Calculated properties

With PBE+U, we obtain for VReO$_4$ (#63) a formation energy per atom of -2.2 eV atom⁻¹.
With PBEsol, we obtain for Hf$_2$WC$_3$ (#139) a formation energy per atom of -0.6 eV atom⁻¹.
With r²SCAN+D3(BJ), we obtain for GeSiBi$_2$Cl$_2$ (#25) a formation energy per atom of 0.0 eV atom⁻¹.
Calculations on Ni$_4$Ti$_2$V$_2$Ge$_7$ (#139) with PBE yield a formation energy per atom of -0.4 eV atom⁻¹.
With SevenNet-0+D3(BJ) (machine-learned potential), we obtain for BaTi$_2$O$_5$ (#5) a formation energy per atom of -3.2 eV atom⁻¹.
With PBE+D3(BJ), we obtain for GaTaAs2Br2 (Pm) a formation energy per atom of -0.4 eV atom⁻¹.
With PET-OMat-S (machine-learned potential), we obtain for Al2AsBi (P3m1) a formation energy per atom of -0.1 eV atom⁻¹.
Calculations on Ge$_3$Si$_3$Sb$_8$ (#6) with PBEsol yield a formation energy per atom of 0.3 eV atom⁻¹.